First-principles data

r2SCAN meta-GGA run on monoclinic LaCuSe2 (lanthanum copper selenide) (P2_1/c) finished: energy of the cheapest swap of two unlike atoms = 3.67 eV
r2SCAN meta-GGA run on tetragonal intermetallic Fe5Al6 (I4/mmm), elements: metals finished: energy of the cheapest swap of two unlike atoms = 0.92 eV
r2SCAN meta-GGA run on cubic intermetallic Cu2MnIn (Fm-3m) finished: energy of the cheapest swap of two unlike atoms = 0.67 eV
r2SCAN meta-GGA run on cubic intermetallic ThIr3 (Pm-3m) finished: energy of the cheapest swap of two unlike atoms = 4.13 eV
r2SCAN+rVV10 run on tetragonal Hg3BeTe4 (mercury beryllium telluride) (I-42m), elements: metals finished: energy of the cheapest swap of two unlike atoms = 0.24 eV
r2SCAN+rVV10 run on Hg5In2Se8 (I-4m2) finished: energy of the cheapest swap of two unlike atoms = 0.05 eV
r2SCAN meta-GGA run on Mn2Co5SiB2 (P4/mbm) finished: energy of the cheapest swap of two unlike atoms = 0.89 eV
r2SCAN meta-GGA run on D019 Co3Pt (P63/mmc) finished: energy of the cheapest swap of two unlike atoms = 0.81 eV
r2SCAN+U+rVV10 run on monoclinic VTcOF5·4H2O (P2_1) finished: energy of the cheapest swap of two unlike atoms = 0.22 eV
r2SCAN meta-GGA run on tetragonal SrInP (strontium indium phosphide) (P4/nmm) finished: energy of the cheapest swap of two unlike atoms = 1.43 eV
r2SCAN meta-GGA run on MgZrN2 (P63/mmc), elements: metals finished: energy of the cheapest swap of two unlike atoms = -0.67 eV
r2SCAN meta-GGA run on B2 ScAl finished: energy of the cheapest swap of two unlike atoms = 1.53 eV
r2SCAN meta-GGA run on tetragonal BaGaN (barium gallium nitride) (P4/nmm), elements: metals finished: energy of the cheapest swap of two unlike atoms = 2.39 eV
r2SCAN meta-GGA run on hexagonal intermetallic Hf3Pt3Zn2 (P6_3/mcm) finished: energy of the cheapest swap of two unlike atoms = 0.93 eV
r2SCAN meta-GGA run on FeNi5Al2 (Cmmm), elements: metals finished: energy of the cheapest swap of two unlike atoms = 0.12 eV
r2SCAN+rVV10 run on orthorhombic InSbSe (Pnma), elements: metals finished: energy of the cheapest swap of two unlike atoms = 2.37 eV
r2SCAN meta-GGA run on orthorhombic BaLaCuS3 (barium lanthanum copper sulfide) (Cmcm) finished: energy of the cheapest swap of two unlike atoms = 1.20 eV
r2SCAN+rVV10 run on trigonal BaCu2GeS4 (P3_121) (remark: another defect is cheaper) finished: energy of the cheapest swap of two unlike atoms = 2.53 eV
r2SCAN meta-GGA run on L12 YAl3 finished: energy of the cheapest swap of two unlike atoms = 3.49 eV
r2SCAN meta-GGA run on cubic Laves phase ZrCo2 finished: energy of the cheapest swap of two unlike atoms = 1.51 eV
r2SCAN meta-GGA run on hexagonal Ac4Pt3Te (actinium platinum telluride) (P6_3/mmc) finished: energy of the cheapest swap of two unlike atoms = 0.26 eV
r2SCAN meta-GGA run on Fe6Ga (R-3m) finished: energy of the cheapest swap of two unlike atoms = 0.05 eV
r2SCAN meta-GGA run on ZnAs (Pbca) finished: energy of the cheapest swap of two unlike atoms = 2.20 eV
r2SCAN meta-GGA run on hexagonal intermetallic ZrTaNi6 (P-6m2) finished: energy of the cheapest swap of two unlike atoms = -0.06 eV